First-principles data

DFT-PBEsol predicts that LaYCo2O6 (P-3m1) (remark: not the ground state; doubtful) has a density of states within about 0.2 eV of the Fermi level of 0.964 states/eV per atom and a largest spin moment on one atom of 1.617 μB. DFT-PBE predicts that PbSiTi2 (P-6m2, hexagonal) (biaxially strained by -1.5% in the (0001) plane) has a density of states within about 0.2 eV of the Fermi level of 0.741 states/eV per atom, an energy relative to the unstrained cell of 4.100 meV/atom and a mean in-plane stress, positive in tension of -1.300 GPa. MEAM (force field) predicts that CuZr (Cmcm) (remark: doubtful: it relaxed to a cell whose proportions differ from the given one's by over 8%) has a volume of 17.6 Å³ per atom. DFT-r2SCAN predicts that CsF4LiZn (P4/mmm, tetragonal) has a volume of 16.1 Å³ per atom. DFT-PBE gives O6PbSn2Sr (Amm2, orthorhombic) (uniaxial [010] strain of -1.5%) a volume of 13.9 Å³ per atom. DFT-r2SCAN predicts that AsNb2O10Sb (Pm, monoclinic) (biaxially strained by +3.6% in the (001) plane) has a volume of 13.7 Å³ per atom. DFT-PBE gives GeNi3PdSi3 (Pm, monoclinic) (ε = +2% along [010], all other strain components zero) a mean distance to the nearest neighbour of 2.355 Å, a shortest distance from Si to its first shell of neighbours of 2.273 Å and a longest distance from Si to its first shell of neighbours of 2.704 Å. DFT-PBE gives CuGa2N4Si (P-6m2, hexagonal) a density of states within about 0.2 eV of the Fermi level of 0.166 states/eV per atom. DFT (LDA) gives Cs2O4PbSi (P-3m1, trigonal) a density of states within about 0.2 eV of the Fermi level of 0.523 states/eV per atom. DFT-PBEsol gives ordered Sr0.5Ca0.5TiO3 (I-42m, tetragonal) (at a pressure of 4 GPa) a calculated band gap of 2.33 eV. PBE+U gives Ba3O18P4V2 (P-1, triclinic) a largest spin moment on one atom of 0.000 μB. DFT-PBEsol gives AgS (I41/acd) a volume of 18.5 Å³ per atom.